We ran r²SCAN on Ba3Os4O12 (space group Im-3m) and found that its largest atom-resolved magnetic moment is 0.82 μ_B, its magnetic polarization J is 0.00 T, its abs((N_↑ − N_↓)/(N_↑ + N_↓)) at E_F is 0.00 % and its energetic preference for ferromagnetism over the lowest-lying alternative ordering is -44.1 meV per magnetic atom.
We ran r2SCAN+rVV10 on YZr2Te3 (space group Imm2) and found that its volume is 26 Å³/atom.
We ran r2SCAN+U on Ga2GeO5 (space group Pnnm) and found that its calculated min. direct gap is 2.78 eV.
When LaMn2SnBi5 (space group P21/m) is calculated with r2SCAN+rVV10, the E_f is -0.3 eV/atom.
When the Cr2Ru3Al (11-20) surface (space group P-3m1) is calculated with PBEsol, the surface energy is 2.7 J/m2.
We ran a learned potential, on a structure that the potential relaxed and DFT didn't on V2MnC (space group P63/mmc) and found that its mean atomic volume of the structure optimised with a machine-learned potential and not with DFT is 11.81 Å³/atom, its formation energy from a machine-learning potential on its own relaxed structure without DFT relaxation is -0.262 eV/atom and its ML-potential decomposition energy (negative if stable, structure relaxed by the potential and not by DFT) is 151 meV per atom.
When Sr5GeP2 (space group P63/mmc) is calculated with r²SCAN, the volume is 34 Å³/atom.
We ran r2SCAN+D4 on W26S53 (space group Pm) and found that its volume is 19 Å³/atom.
When AgTaSb2S6 (space group P21) is calculated with r2SCAN+rVV10, the E_f is -0.5 eV/atom.
When Co3TiS5 (space group P-3m1) is calculated with r2SCAN+rVV10 (remark: the magnetic order is undecided), the magnetic moment per atom is 0.1 Bohr magnetons per atom.
When Re6MnB3 (space group P63mc) is calculated with r²SCAN, the largest atom-resolved magnetic moment is 2.79 μ_B, the magnetic polarization J is 0.00 T, the abs((N_↑ − N_↓)/(N_↑ + N_↓)) at E_F is 0.00 % and the energetic preference for ferromagnetism over the lowest-lying alternative ordering is -36 meV per magnetic atom.
When BiGeNbSe6 (space group P-1) is calculated with r2SCAN+rVV10, the E_f is -0.6 eV/atom.
When LuCrCoSi2 (space group P4/nmm) is calculated with r²SCAN, the largest atom-resolved magnetic moment is 2.68 μ_B, the magnetic polarization J is 0.00 T, the abs((N_↑ − N_↓)/(N_↑ + N_↓)) at E_F is 0.00 % and the energetic preference for ferromagnetism over the lowest-lying alternative ordering is -349 meV per magnetic atom.
When LuGa3O6 (space group R3) is calculated with r²SCAN, the volume is 11 Å³/atom.
We ran r²SCAN on Sc3Sn4B (space group C2) and found that its volume is 21 Å³/atom.
We ran r²SCAN on AlRuO4 (space group P21/c) and found that its D_calc is 5.43 g/cm3, its decomposition energy ΔE_d (compound minus competing phases) is 7 meV per atom and its E_coh is 5.53 eV/atom.
We ran r2SCAN+U on K2NaFe3O6 (space group Cmc21) and found that its E_f is -1.7 eV/atom.
When CaTiP2O6 (space group P21) is calculated with r2SCAN+U, the volume is 13 Å³/atom.
We ran r²SCAN on CrMn2Pd (space group I4/mmm) and found that its calculated bandgap is 0.0 eV.
When Tl2MgSnTe4 (space group P4/nbm) is calculated with r2SCAN+rVV10, the D_calc is 6.75 g/cm3, the decomposition energy ΔE_d (compound minus competing phases) is 10 meV per atom and the E_coh is 2.97 eV/atom.
We ran r²SCAN on Ti6IrCu (space group F4132) and found that its D_calc is 7.21 g/cm3, its decomposition energy ΔE_d (compound minus competing phases) is 13 meV per atom, its E_coh is 5.23 eV/atom and its DOS at the Fermi level is 0.80 per eV per atom.
When GaSnO2 (space group Pna21) is calculated with r2SCAN+rVV10, the D_calc is 5.95 g/cm3, the decomposition energy ΔE_d (compound minus competing phases) is 255 meV per atom and the E_coh is 4.50 eV/atom.
When MnHfTi4N5 (space group P4/nmm) is calculated with PBEsol, the E_f is -1.7 eV/atom.
When Cs4AuInSn3 (space group P1) is calculated with HSEsol, the calculated bandgap is 0.7 eV.
We ran r²SCAN on calcium disulphide (CaS2) (space group Pa-3) and found that its magnetic moment per atom is 0.0 Bohr magnetons per atom.
When Mn2Co2Al3 (space group I4/mmm) is calculated with r²SCAN, the magnetic moment per atom is 0.0 Bohr magnetons per atom.
When FrRbPa2Te6 (space group Fm-3m) is calculated with r2SCAN+rVV10, the shear modulus of elasticity is 21 GPa and the Young's modulus is 54 GPa.
We ran PBEsol on the (10-1) surface of Li4Co4RuSi (space group P2/m) (remark: perhaps lowered by a distortion) and found that its surface energy is 1.3 J/m2.
We ran r2SCAN+rVV10 on Li3Nd3Sb4 (space group I-43d) (remark: 4f moments left out) and found that its magnetic moment per atom is 0.0 Bohr magnetons per atom.
We ran r2SCAN+U on Sr3VO5 (space group I-42d) and found that its volume is 14 Å³/atom.
We ran r²SCAN on NiPd (space group P4/nmm) and found that its compression modulus is 195 GPa.
When Rh5As4P (space group Pmc21) is calculated with r2SCAN+rVV10, the volume is 15 Å³/atom.